Computed values

| Compound | Symmetry | System | Theory | Remark | Result |
|---|---|---|---|---|---|
| m-HfO2 | - | H interstitial next to the H interstitial (H_i–H_i), charge -1, spin 1/2, about Ci symmetry, nucleus: O with 3 Hf at 2.04 to 2.10 Å and 2 H at 2.10 to 2.30 Å, 2.1 Å from the atom with the most spin, mean of 2 alike | HSE | this charge is never the stable one | ¹⁷O Fermi contact term -4.26 MHz; anisotropic ¹⁷O hyperfine coupling constant b (A∥ = a + 2b) -1.39 MHz; nuclear quadrupole coupling constant of ¹⁷O 1.15 MHz; η 0.79; site spin magnetisation (Voronoi-cell integration) 0.010 electrons; p-projected spin magnetization within the atom's PAW sphere 0.002 electrons |
| rutile TiO2 | P42/mnm | vacant Ti site (VTi), charge 0, spin 1, about C1 symmetry, nucleus: O with 3 Ti at 1.93 to 2.05 Å, 2.65 Å from the atom with the most spin | HSE | the state is in doubt | ¹⁷O Fermi contact term -2.39 MHz; anisotropic ¹⁷O hyperfine coupling constant b (A∥ = a + 2b) -1.91 MHz; nuclear quadrupole coupling constant of ¹⁷O 1.73 MHz; η 0.73; site spin magnetisation (Voronoi-cell integration) 0.018 electrons; l = 0 projected spin population in the atom's PAW sphere 0.001 electrons |
| cubic Y2O3 | - | O interstitial (O_i), charge -1, spin 1/2, about C1 symmetry, nucleus: O with 4 Y at 2.24 to 2.34 Å and 1 O at 2.29 Å, 2.29 Å from the atom with the most spin | PBEsol on HSE06 geometries | this charge is never the stable one | ¹⁷O Fermi contact term -38.5 MHz; anisotropic ¹⁷O hyperfine coupling constant b (A∥ = a + 2b) -44.0 MHz; nuclear quadrupole coupling constant of ¹⁷O -4.07 MHz; site spin magnetisation (Voronoi-cell integration) 0.286 electrons |
| beta-Ga2O3 | C2/m | substitutional F on the O site next to substitutional N on the O site (FO–NO), charge +1, spin 1/2, on the O site with 3 Ga at a mean 1.91 Å and the O site with 3 Ga at a mean 1.87 Å, about C1 symmetry, nucleus: O with 3 Ga at 1.80 to 1.97 Å, 2.88 Å from the atom with the most spin | DD-PBE0 on HSE06 geometries | - | ¹⁷O Fermi contact term -7.53 MHz; anisotropic ¹⁷O hyperfine coupling constant b (A∥ = a + 2b) -4.87 MHz; nuclear quadrupole coupling constant of ¹⁷O 6.18 MHz; site spin magnetisation (Voronoi-cell integration) 0.027 electrons |
| cubic In2O3 | - | substitutional N on the O site (NO), charge 0, spin 1/2, about C1 symmetry, nucleus: O with 4 In at 2.11 to 2.27 Å, 2.88 Å from the atom with the most spin | DD-PBE0 on HSE06 geometries | - | ¹⁷O Fermi contact term -9.55 MHz; anisotropic ¹⁷O hyperfine coupling constant b (A∥ = a + 2b) -7.88 MHz; site spin magnetisation (Voronoi-cell integration) 0.041 electrons |
| ZnO (zinc oxide) | - | substitutional Sn on the Zn site (SnZn), charge +1, spin 1/2, about C3v symmetry, nucleus: O with 4 Zn at 1.95 to 1.97 Å, 4.99 Å from the atom with the most spin, mean of 3 alike | r²SCAN on HSE06 geometries | probably depends on the cell's size; in a test radical the isotropic part was over 25% off the all-electron value | ¹⁷O Fermi contact term -13.4 MHz; anisotropic ¹⁷O hyperfine coupling constant b (A∥ = a + 2b) -0.52 MHz |
| low quartz (SiO2) | - | substitutional Ga on the Si site (GaSi), charge 0, spin 1/2, about C1 symmetry, nucleus: O with 1 Si at 1.69 Å and 1 Ga at 2.00 Å, with the most spin | r²SCAN on HSE06 geometries | HSE06, which gave the structure, may spread the hole too far; in a test radical the isotropic part was over 25% off the all-electron value | ¹⁷O Fermi contact term -86.0 MHz; anisotropic ¹⁷O hyperfine coupling constant b (A∥ = a + 2b) -110 MHz |
| corundum (Al2O3) | - | substitutional C on the O site next to the H interstitial (C_O–H_i), charge 0, spin 1/2, about C1 symmetry, nucleus: O with 4 Al at 1.86 to 1.99 Å, 2.81 Å from the atom with the most spin | r²SCAN on HSE06 geometries | in a test radical the isotropic part was over 25% off the all-electron value | ¹⁷O Fermi contact term -18.2 MHz; anisotropic ¹⁷O hyperfine coupling constant b (A∥ = a + 2b) -6.20 MHz |
| InGaZnO4 (indium gallium zinc oxide) | P2/m | O interstitial (O_i), Ga and Zn ordered in rows, charge -1, spin 1/2, about Cs symmetry, nucleus: O with 1 Ga at 1.82 Å, 1 O at 2.08 Å, 2 Zn at 2.15 to 2.17 Å and 1 In at 2.31 Å, 2.08 Å from the atom with the most spin | HSE | this charge is never the stable one; the state is in doubt | ¹⁷O Fermi contact term -95.1 MHz; anisotropic ¹⁷O hyperfine coupling constant b (A∥ = a + 2b) -75.4 MHz; nuclear quadrupole coupling constant of ¹⁷O -5.69 MHz; η 0.70; site spin magnetisation (Voronoi-cell integration) 0.443 electrons; l = 0 projected spin population in the atom's PAW sphere 0.014 electrons |
| HfZrO4 | Pc | Mg on Hf's site, polar orthorhombic phase, Hf and Zr in alternate (001) planes, charge -1, spin 1/2, about C1 symmetry, nucleus: O with 1 Hf at 1.99 Å, 1 Zr at 2.08 Å and 1 Mg at 2.16 Å, 2.67 Å from the atom with the most spin | HSE | - | ¹⁷O Fermi contact term -6.48 MHz; anisotropic ¹⁷O hyperfine coupling constant b (A∥ = a + 2b) -6.35 MHz; nuclear quadrupole coupling constant of ¹⁷O -0.95 MHz; η 0.42; site spin magnetisation (Voronoi-cell integration) 0.035 electrons; l = 0 projected spin population in the atom's PAW sphere 0.001 electrons |
| alpha-quartz GeO2 | - | H interstitial (H_i), charge 0, spin 1/2, about C1 symmetry, nucleus: O with 2 Ge at 1.74 to 1.82 Å, 1.82 Å from the atom with the most spin | DD-PBE0 on HSE06 geometries | this charge is never the stable one | ¹⁷O Fermi contact term -79.6 MHz; anisotropic ¹⁷O hyperfine coupling constant b (A∥ = a + 2b) -29.0 MHz; site spin magnetisation (Voronoi-cell integration) 0.167 electrons |
| monoclinic ZrO2 | - | substitutional Ti on the Zr site (TiZr), charge +1, spin 1/2, about C1 symmetry, nucleus: O with 1 Ti at 1.86 Å and 2 Zr at 2.19 to 2.24 Å, 2.61 Å from the atom with the most spin | PBEsol on HSE06 geometries | a lower, rearranged state exists | ¹⁷O Fermi contact term -8.01 MHz; anisotropic ¹⁷O hyperfine coupling constant b (A∥ = a + 2b) -16.7 MHz; nuclear quadrupole coupling constant of ¹⁷O -1.71 MHz; site spin magnetisation (Voronoi-cell integration) 0.110 electrons |
| rutile SnO2 | - | oxygen–tin divacancy (VO–VSn), charge -1, spin 1/2, about C1 symmetry, nucleus: O with 2 Sn at 2.07 to 2.09 Å, with the most spin | r²SCAN on HSE06 geometries | in a test radical the isotropic part was over 25% off the all-electron value | ¹⁷O Fermi contact term -101 MHz; anisotropic ¹⁷O hyperfine coupling constant b (A∥ = a + 2b) -126 MHz |
| Si2N2O | Cmc21 | oxygen divacancy (VO–VO), charge +1, spin 1/2, about Cs symmetry, nucleus: O with 2 Si at 1.63 to 1.64 Å, 3.61 Å from the atom with the most spin, mean of 2 alike | r²SCAN on HSE06 geometries | this charge is never the stable one; in a test radical the isotropic part was over 25% off the all-electron value | ¹⁷O Fermi contact term -3.85 MHz; anisotropic ¹⁷O hyperfine coupling constant b (A∥ = a + 2b) -0.41 MHz |
| 4H-SiC | - | substitutional O on the C site next to a vacant C site (OC–VC), 4H polytype, charge +1, spin 1/2, on the hexagonal site of C and the quasi-cubic site of C, about Cs symmetry, nucleus: O with 3 Si at 1.84 to 1.85 Å, part of the defect, 3.71 Å from the atom with the most spin | PBEsol on HSE06 geometries | - | ¹⁷O Fermi contact term 2.38 MHz; anisotropic ¹⁷O hyperfine coupling constant b (A∥ = a + 2b) 0.12 MHz; nuclear quadrupole coupling constant of ¹⁷O 5.98 MHz; site spin magnetisation (Voronoi-cell integration) -0.002 electrons |
| hafnon (HfSiO4) | - | substitutional Al on the Si site (AlSi), charge +1, spin 1, about C2 symmetry, nucleus: O with 1 Si at 1.63 Å and 2 Hf at 2.11 to 2.32 Å, 2.75 Å from the atom with the most spin, mean of 2 alike | HSE | a lower, rearranged state exists | ¹⁷O Fermi contact term -2.71 MHz; anisotropic ¹⁷O hyperfine coupling constant b (A∥ = a + 2b) -3.23 MHz; nuclear quadrupole coupling constant of ¹⁷O 3.09 MHz; η 0.77; site spin magnetisation (Voronoi-cell integration) 0.035 electrons; l = 0 projected spin population in the atom's PAW sphere 0.001 electrons |
| tetragonal TiSrO3 | I4/mcm | substitutional Mg on the Ti site (MgTi), charge -1, spin 1/2, about C1 symmetry, nucleus: O with 1 Ti at 1.82 Å, 1 Mg at 2.03 Å and 3 Sr at 2.61 to 2.83 Å, 2.94 Å from the atom with the most spin | DD-PBE0 on HSE06 geometries | this charge is never the stable one; some of the distortion may be the host's own | ¹⁷O Fermi contact term -4.17 MHz; anisotropic ¹⁷O hyperfine coupling constant b (A∥ = a + 2b) -4.74 MHz; nuclear quadrupole coupling constant of ¹⁷O -0.74 MHz; site spin magnetisation (Voronoi-cell integration) 0.027 electrons |